First-principles data

B3LYP-D4/C-PCM with no outer waters gives [Ni(NH3)5(H2O)]³⁺(aq) (octahedral, S = 1/2) a shortest Ni–N bond length to ammonia ligands of 1.944 Å, a longest Ni–ammine bond length of 2.120 Å and a Ni–OH2 bond length of 2.223 Å.